First-principles data

Formula	Symmetry	System	Theory	Remark	Result
Hg3CdSe3Te	R3m	neutral Te on the Cd site, 32-atom supercell, elemental reference states	r2SCAN+D3(BJ)	-	formation energy 2.6 eV
Y2Ni2Ga	Immm	(100) surface, 4.1 Å film	vdW-DF-cx	doubtful: it includes the strain energy of another functional's geometry	surface energy σ 1.7 J/m^2
CuPdPtHf	I-4m2	-	HSE06	-	density of states N(E) averaged over approximately E_F ± 0.4 eV 0.298 states/eV per atom
Cd2ZnSSe2	Cmc21	Ga substituting for Zn, 1 in 6	MS-PBEl	-	calculated widest gap in the density of states around E_F 1.216 eV; calculated energy gap between occupied and unoccupied states 0.000 eV
V2AgO6	P-1	-	PBEsol	-	lowest zone-centre optic mode frequency (negative when imaginary) 92.82 cm-1
W3GeSi5	Fmm2	-	PBEsol	-	enthalpy of formation -0.4 eV atom⁻¹
PdY5Te4	I4/m	-	PET-MAD-S 1.6 (machine-learned potential)	-	enthalpy of formation -1.4 eV atom⁻¹
Al3Ga5As6Sb2	Pm	neutral Ga vacancy (site 2 of 5), 32-atom supercell, elemental reference states	PBEsol	-	formation energy 2.7 eV
Ga3Pt4CaSr2	C222	Ni-on-Pt substitution (site 3 of 3), on 1 of 12 sublattice sites	PET-OMat-S (machine-learned potential)	-	ΔE_sub 1.6 eV
PtSnSe4	C2/m	ultrathin sheet, 3L	HSE06	-	CBM depth below vacuum 4.7 eV
Co4Pt3Pd	P4/mmm	-	PBEsol	-	density of states N(E) averaged over approximately E_F ± 0.4 eV 1.184 states/eV per atom; near-E_F spin polarization -59.31 %; Hill shear modulus 121.9 GPa; E_VRH 313.3 GPa; elastic modulus C11 464.6 GPa; elastic modulus C12 107.7 GPa
Mo2WTa	Immm	-	r²SCAN	-	lattice parameter a 3.188 angstrom; unit cell dimension b 4.524 angstrom; lattice parameter c 8.992 angstrom; volumetric mass density 14.26 g/cm3; average nearest-neighbor distance 2.741 angstrom; minimum interatomic distance 2.733 angstrom
Mg4PdZn2	R-3m	Mn substituting for Mg (7-fold site), 1 in 16	MS-B86bl	-	density of states N(E) averaged over approximately E_F ± 0.4 eV 0.344 states/eV per atom; near-E_F spin polarization -8.44 %; net spin magnetisation per cell 4.222 μ_B; maximum atom-resolved spin moment 4.052 μ_B
GeSi3	Pmmn	(100) surface, 11.7 Å slab, dangling bonds saturated with H	vdW-DF-C09	-	CBM depth below vacuum 3.6 eV
Pd5LaP	P4/mmm	Ba-on-La substitution, on 1 of 4 sublattice sites	vdW-DF	doubtful: it includes the strain energy of another functional's geometry	ΔE_sub 1.6 eV
V3WTa2C6	C2/m	neutral Ta vacancy, supercell size: 24 atoms	r²SCAN	-	mean radial displacement of the defect's first coordination shell (positive outward) 0.008 angstrom; maximum displacement of a host atom from its unrelaxed position 0.173 angstrom